Within r2SCAN meta-GGA, the point defect H_{i} in tetragonal LuCuGa3 in I-4m2, #119 is found to have a single-atom hydrogen binding energy in the host of -0.53 eV, a change in cell volume induced by one extra hydrogen atom of 5.7 Å³ and a ΔM_tot of the cell on adding one H atom of 0.00 Bohr magnetons.

Interstitial H in Lu3Y2Pt2Sn in I-42m was studied in r2SCAN meta-GGA, where its single-atom hydrogen binding energy in the host equals 1.22 eV, its change in cell volume induced by one extra hydrogen atom equals 0.1 Å³ and its ΔM_tot of the cell on adding one H atom equals -0.69 Bohr magnetons.

The point defect H_{i} in tetragonal TbSc2Ni3Sb3 in I-4m2, #119 was studied in DFT (PBEsol) (remark: 4f moments left out), where its single-atom hydrogen binding energy in the host equals -0.78 eV, its change in cell volume induced by one extra hydrogen atom equals 3.0 Å³ and its ΔM_tot of the cell on adding one H atom equals 0.00 Bohr magnetons.

The point defect H_{i} in hexagonal NdIr3B2 in P6/mmm, #191 was studied in r2SCAN meta-GGA (remark: 4f moments left out), where its single-atom hydrogen binding energy in the host equals -0.62 eV, its change in cell volume induced by one extra hydrogen atom equals 3.3 Å³ and its ΔM_tot of the cell on adding one H atom equals 0.00 Bohr magnetons.